Calculated properties

Formula & Case & Functional & Remark & Transition-state level, with the zero of energy at the separated reactants [eV] & E$_a$ from the adsorbed state [eV] \\
\hline
methylated amorphous SiO2 (a model of SiOCH), with 2.8 Si-CH3 and 1.4 OH per nm² & reaction [C4H10O3Si]H* + RuO4 → [C4H10O3Si]ORuO2(OH)* at a full inhibitor layer of butyltrihydroxysilane (bound by Si(nBu)(OH)3 → SiC4H11O3* + H*; 2.8 per nm²), 1.45 nm² cell & HSE06-D3(BJ)//r2SCAN+rVV10 & not checked against measurements; an unconfirmed saddle; its electronic state is in doubt; one patch of a glass that a learned potential made; the slab may have a lower form & 0.47 & 0.97 \\